{"compound": "cubic yttria", "space_group": "Ia3̄, No. 206", "system": "vacancy–nitrogen defect pair (V_O–N_O), in its lowest form at each charge", "method": "hybrid DFT (HSE06)", "remark": "the supercell may bias an open shell's anisotropy; not checked against measurements", "minimum dE_f/dε over defect orientations for biaxial tensile strain in the (001) plane, charge state 0 [meV/%]": -42, "largest (most positive or least negative) strain derivative of the formation energy among defect orientations, (001) biaxial tension, q = 0 [meV/%]": -26, "lowest slope of formation energy vs. tensile strain among defect orientations, uniaxial stress along [110], charge 0 [meV/%]": -35, "dE_f/dε for uniaxial stress ∥ [110] (ε > 0 in tension, q = 0, max. over orientations) [meV/%]": 5}